Crystal  Symmetry  Case  Method  Remark  Result
Al2CuCo  P4/mmm  under 2.5 GPa pressure  PW91  -  density of states within about 0.2 eV of the Fermi level 0.402 states/eV per atom; mean Fermi velocity 5.322 10⁵ m/s; spin polarisation near the Fermi level 1.48 %; largest spin moment on one atom 0.435 μB
Cu2VTi  Pmm2  -  RPBE  -  density of states within about 0.2 eV of the Fermi level 0.847 states/eV per atom; mean Fermi velocity 3.084 10⁵ m/s
HfMoSi4  F222  -  r²SCAN+rVV10  -  density of states within about 0.2 eV of the Fermi level 0.270 states/eV per atom
Ni3Sn2Bi2  C2/m  +1.5% biaxial strain in the (001) plane  WC  -  density of states within about 0.2 eV of the Fermi level 0.497 states/eV per atom; energy relative to the unstrained cell 3.631 meV/atom; mean in-plane stress, positive in tension 1.941 GPa
silicon carbide  P63/mmc  -  GGA-PBEsol  -  density of states within about 0.2 eV of the Fermi level 0.116 states/eV per atom; energy relative to the P63mc structure 712.3 meV/atom
AlOs2W  Fm-3m  -  WC  -  density of states within about 0.2 eV of the Fermi level 0.704 states/eV per atom; mean Fermi velocity 3.346 10⁵ m/s
CuScSbCl  R3m  -  DFT-LDA  doubtful  density of states within about 0.2 eV of the Fermi level 0.381 states/eV per atom
beryllium  P63/mmc  (0001) biaxial strain, ε = -0.8%  GGA-PBE  -  density of states within about 0.2 eV of the Fermi level 0.052 states/eV per atom; energy relative to the unstrained cell 1.239 meV/atom; mean in-plane stress, positive in tension -3.248 GPa
TiTaWSi6  P2  +1.5% uniaxial strain along [001]  SCAN  -  density of states within about 0.2 eV of the Fermi level 0.326 states/eV per atom
TaWN2  P3m1  +1% uniaxial strain along [0001]  r²SCAN  -  density of states within about 0.2 eV of the Fermi level 0.764 states/eV per atom; mean Fermi velocity 2.631 10⁵ m/s; energy relative to the unstrained cell 1.322 meV/atom; uniaxial stress, positive in tension 3.141 GPa
W4Te3S5  -  sheet  SCAN  -  density of states within about 0.2 eV of the Fermi level 0.202 states/eV per atom
ZrWS2Te2  P-6m2  -  r²SCAN+D3(BJ)  -  density of states within about 0.2 eV of the Fermi level 0.458 states/eV per atom